double perovskite Sr2CaWO6 (P2_1/c, no. 14) / r2SCAN meta-GGA / elastic constant (C46): -6.6 GPa
FrFe2Se3 (Cmcm, no. 63) / HSE06 hybrid DFT / calculated least direct gap: 2.29 eV / calculated band gap with spin-orbit coupling: 2.16 eV
KCdGeBr5 (C2/c, no. 15) / r2SCAN+SOC / valence spin splitting: 0.00 meV / valence spin splitting coefficient α: 0.00 eV Å / conduction spin splitting: 0.00 meV / conduction spin splitting coefficient α: 0.00 eV Å
Fr3PtH5 (P4/mbm) / r2SCAN+rVV10 shifted to the HSE06 gap / refractive index at 589 nm (across c): 2.00 / refractive index at 589 nm (along c): 2.02